Simulation summary

At the r2SCAN level, a Ga dangling bond with three N back-bonds plus an added F atom near the interface between SiO$_{2}$ and the polar faces of GaN (0.6 Å into the GaN from interface 1, the Ga face, (0001), of GaN against SiO2) (remark: one site in one model; the site was built around H, so may be tight; a lower structure may be missing; not checked against measurements) shows an E$_{b}$,F (positive if bound) w.r.t. interstitial F 4.9 Å into GaN at E$_{F}$ = E$_{V}$(GaN) of 3.59 eV.